DFT results

crystal & space group & method & remark & formation energy [eV per atom] & experiment \\
\hline
Ag$_{2}$CaSiSe$_{4}$ & I222 & PBEsol & - & -0.66 & - \\
Ti3InAl2 & P4/mmm & rSCAN & doubtful: it includes the strain energy of another functional's geometry & -0.39 & - \\
barium calcium sulfide (Ba$_{2}$CaS$_{3}$) & P$\bar{3}$m1 & PBEsol & - & -2.13 & - \\
Zr$_{4}$PdAg intermetallic & Cmmm & optB88-vdW & - & -0.31 & - \\
Hg4ZnSeTe4 & R3m & N12 & - & -0.19 & - \\
CdZnCsBO$_{3}$Cl$_{2}$ & R3 & PBEsol & - & -1.80 & - \\
AlGaMgSe$_{2}$STe & P1 & PET-OMAD-S+D3(BJ) (machine-learned potential) & - & -0.78 & - \\
InGa5TlSb7 & R3m & rev-vdW-DF2 & doubtful: it includes the strain energy of another functional's geometry & -0.04 & - \\
NiAu$_{3}$In$_{8}$ intermetallic & Pm$\bar{3}$m & LDA & - & -0.25 & - \\
CoPdSi & F-43m & PET-OMat-S (machine-learned potential) & - & -0.40 & - \\
CsTlZrF6 & P312 & PET-MAD-S 1.6 (machine-learned potential) & - & -3.41 & - \\
MgAl2O4 & Cmcm & r2SCAN+rVV10 & - & -3.22 & MgAl2O4 (Fd-3m): formation enthalpy -2299.9 kJ/mol (298 K) \\